{"compound": "monoclinic HfZrN2(010)", "space_group": "C2/m", "system": "t_film = 4.8 Å", "method": "DFT-PBEsol", "electronic density of states near the Fermi level (within about 0.2 eV) [states/eV per atom]": 0.618}